DFT results

Formula, Space group, Case, Functional, Remark, Result
barium monoaluminate (BaAl2O4), "P6322, no. 182", "P_{O} defect (5-fold site), 1-in-24 replacement", r²SCAN+rVV10, -, net spin moment of the cell 1 μB; largest spin moment on one atom 0.427 μB
LiSr3IrO6, R-3c, "Co substituting for Ir, 1 in 4", r²SCAN+rVV10, -, net spin moment of the cell 8 μB
MgNi4O8, "R-3m, no. 166", "Co_{Ni} defect (site 2 of 2), 1-in-8 replacement", WC, "doubtful: the moment doesn't fit the electron count, so bands are partly filled on this k-mesh", net spin moment of the cell 2.687 μB; largest spin moment on one atom 1.565 μB
BaCuO6I, "P312, no. 149", "S_{O} defect, doped with 2.08% sulfur", DFT-r2SCAN, -, net spin moment of the cell 16 μB; largest spin moment on one atom 1.009 μB
Hf2WIrO8, "Cmmm, no. 65", "neutral V_{O} defect (next to 2 Hf and 1 Ir), 24-atom supercell", AM05, -, net spin moment of the cell 0.003 μB; largest spin moment on one atom 0.002 μB
RbCrC2O6, "R-3, no. 148", "B_{C} defect, 1-in-8 replacement", DFT-r2SCAN, -, net spin moment of the cell 11 μB; largest spin moment on one atom 2.593 μB
M-type GdTaO4, C2/c, "P substituting for O (3-fold site), 1 in 16", vdW-DF2, -, net spin moment of the cell 29 μB; largest spin moment on one atom 6.795 μB
BaCo3NiO8, "R-3m, no. 166", "Ir_{Ni} defect, 1-in-4 replacement", EV93, -, net spin moment of the cell 5.005 μB; largest spin moment on one atom 0.714 μB
double perovskite MgLa2GeO6, -, "Cu_{Ge} defect, 1-in-4 replacement", AM05, -, net spin moment of the cell 1 μB; largest spin moment on one atom 0.414 μB
Ba3CaFe2O9, "P-3m1, no. 164", "neutral Ca_{Ba} defect (site 1 of 2), 30-atom supercell", DFT-PBEsol, -, net spin moment of the cell 0.000 μB; largest spin moment on one atom 2.141 μB
Mg2BeCdS4, "R3m, no. 160", "neutral V_{Be} defect (site 1 of 2), 64-atom supercell", DFT-PBEsol, -, net spin moment of the cell 2 μB; largest spin moment on one atom 0.325 μB
B4P2AsSb, "P-4m2, no. 115", "neutral P_{i} defect, 32-atom supercell", MS1, -, net spin moment of the cell 1 μB; largest spin moment on one atom 0.234 μB
In3GaN4, P-4m2, "Pb substituting for Ga, 1 in 8", DFT (LDA), "doubtful: the moment doesn't fit the electron count, so bands are partly filled on this k-mesh", net spin moment of the cell 0.750 μB; largest spin moment on one atom 0.174 μB
alpha-TeVO4, "P21/c, no. 14", "Ta_{V} defect, 1-in-8 replacement", DFT-PBEsol, -, net spin moment of the cell 8 μB; largest spin moment on one atom 1.111 μB
manganese(II) tungstate (MnWO4), "Cmcm, no. 63", "neutral O_{i} defect, 36-atom supercell", r²SCAN+rVV10, not the ground state, net spin moment of the cell 28 μB; largest spin moment on one atom 4.320 μB
In3Al3P4As2, P3m1, "neutral P vacancy (site 3 of 4), 36-atom cell", r²SCAN+D3(BJ), doubtful, net spin moment of the cell 1 μB